Simulation summary

4H-silicon carbide, S_Si, ground-state configuration in each charge state by DD-r²SCAN (remark: not checked against measurements) => ΔV_rel (q = +2, EF = EV) -3.3 Å^3, relaxation volume of the defect with charge +2, electron chemical potential at the CBM -2.3 Å^3, gradient of formation energy against tensile biaxial strain, (001) plane, charge +2, p-type limit (EF at VBM) 16 meV/%, dE_f/dε (uniaxial stress ∥ [100], tensile ε > 0, q = +2, EF = E_VBM) 6 meV/%
C (space group Fd-3m), Cu on C's site, in its lowest form at each charge by HSE => ΔV_rel (q = -1, EF = EV) 9.2 Å^3, relaxation volume of the defect with charge -1, electron chemical potential at the CBM 8.3 Å^3, minimum dE_f/dε over defect orientations for biaxial tensile strain in the (001) plane, q = -1, EF at the VBM -533 meV/%, (dE_f/dε_∥)_max over orientations, (001) biaxial strain, tension positive, q = -1, EF = E_VBM -444 meV/%, strain derivative of the defect formation energy for uniaxial stress along [110] (tensile strain positive), charge state -1, EF at the VBM, minimum over defect orientations -341 meV/%, max ∂E_form/∂ε for [110] uniaxial stress, tension positive, maximum taken over orientations, charge state q = -1, εF = VBM -187 meV/%
baddeleyite (zirconia), Cl_O–F_O, ground-state configuration in each charge state by r²SCAN (remark: not checked against measurements) => ΔV_rel (q = +2, EF = EV) 1.8 Å^3, relaxation volume of the defect with charge +2, electron chemical potential at the CBM 2.0 Å^3, gradient of formation energy against tensile biaxial strain, (001) plane, charge +2, p-type limit (EF at VBM) -197 meV/%, dE_f/dε (uniaxial stress ∥ [100], tensile ε > 0, q = +2, EF = E_VBM) 60 meV/%
zinc blende gallium arsenide, Ti_Ga, ground-state configuration in each charge state by HSE => ΔV_rel (q = -1, EF = EV) 8.1 Å^3, relaxation volume of the defect with charge -1, electron chemical potential at the CBM -10.7 Å^3, gradient of formation energy against tensile biaxial strain, (001) plane, charge -1, p-type limit (EF at VBM) -42 meV/%, dE_f/dε (uniaxial stress ∥ [110], tensile ε > 0, q = -1, EF = E_VBM) -20 meV/%